First-principles data

formula	symmetry	functional	remark	lowest optical phonon at the zone centre (negative if imaginary) [cm⁻¹]
HgGaTeI	P3m1	rVV10	-	26.54
La3Zn2Al	P4/mmm	PET-OMat-S (machine-learned potential)	-	62.11
V2CGe	R3m	PBEsol	-	146.8
TiV6Mn2	C2/m	PBEsol	-	100.8
Pt3SeS5	Cm	PET-OMat-S+D3(BJ) (machine-learned potential)	doubtful: it relaxed to a cell whose proportions differ from the given one's by over 8%	87.33
SrIr2In2	I4/mmm	SevenNet-l3i5 (machine-learned potential)	-	60.66
Y6Bi3TeSe2	C2/m	PET-OMat-S (machine-learned potential)	-	47.38
W2Mo9	C2/m	SevenNet-l3i5 (machine-learned potential)	-	54.19
SnGeSSe3	P21/m	rVV10	doubtful: it relaxed to a cell whose proportions differ from the given one's by over 8%	36.62
BaSr2Sc2O6	I4/mmm	rigid-ion Morse (force field)	-	59.22
VRh2Ga	I4/mmm	PBEsol	-	139.2
CaRhSb2	R3m	PET-OMat-S (machine-learned potential)	-	121.4
La6PtSe5	C2/m	PET-OMat-S (machine-learned potential)	-	69.25
CaNi2Ga2	P4/nmm	PET-OMat-S (machine-learned potential)	-	66.21
Hf2Zr3C2N3	I4/mmm	PBEsol	-	96.80
RhZn2Ga	P63/mmc	PET-OMat-S (machine-learned potential)	-	64.60